First-principles data

Formula, Symmetry, Functional, Calculated band-gap energy [eV]
AgAsO3, C2/m, evGW0@r2SCAN, 2.20